Simulation summary

BaHg2 [C2/c], on the lattice of BaZn2 by DFT-PBEsol => density of states within about 0.4 eV of the Fermi level 0.581 states/eV per atom
TiSn2 [Fddd] by DFT (LDA) => density of states within about 0.4 eV of the Fermi level 0.739 states/eV per atom
FeCoNi6B4 [Amm2], at 8 GPa by DFT-PBEsol => density of states within about 0.4 eV of the Fermi level 0.755 states/eV per atom, spin polarisation near the Fermi level -14.52 %, largest spin moment on one atom 1.515 μB
ScAg2O4 [I41/a], -2% biaxial strain in the (001) plane by DFT-PBEsol (remark: doubtful: the average over energy may be far from the value at the Fermi level itself, and can even change the other way) => density of states within about 0.4 eV of the Fermi level 0.496 states/eV per atom
Cr3MnSe8 [R-3m], -4.5% biaxial strain in the (0001) plane by rev-vdW-DF2+SOC => density of states within about 0.4 eV of the Fermi level 0.629 states/eV per atom, largest spin moment on one atom 2.764 μB, largest orbital moment on one atom, in size 0.034 μB
TiCo6Pt5 [Cmmm] by r²SCAN+rVV10 (remark: doubtful) => density of states within about 0.4 eV of the Fermi level 0.829 states/eV per atom, spin polarisation near the Fermi level -54.79 %, largest spin moment on one atom 1.962 μB
NiRh2S4 [Fd-3m] by DFT-PBEsol => density of states within about 0.4 eV of the Fermi level 0.586 states/eV per atom
WTa2Al8 [C2/m], -3% uniaxial strain along [001] by DFT-PBEsol => density of states within about 0.4 eV of the Fermi level 0.397 states/eV per atom, energy relative to the unstrained cell 7.637 meV/atom, uniaxial stress, positive in tension -5.320 GPa
Mg4Ag2Au4InPb [P2/m] by hybrid DFT (HSE06) => density of states within about 0.4 eV of the Fermi level 0.244 states/eV per atom
PdPt3Si4 [P-1], -1.5% uniaxial strain along [100] by AM05 => density of states within about 0.4 eV of the Fermi level 0.252 states/eV per atom
V4O9 [Pnma] by DFT (LDA) => density of states within about 0.4 eV of the Fermi level 0.301 states/eV per atom, spin polarisation near the Fermi level 36.85 %, largest spin moment on one atom 0.955 μB
Ti3Co5Al4 [Pmm2], +3% biaxial strain in the (010) plane by TASK (remark: doubtful) => density of states within about 0.4 eV of the Fermi level 0.507 states/eV per atom, spin polarisation near the Fermi level -8.92 %, largest spin moment on one atom 1.258 μB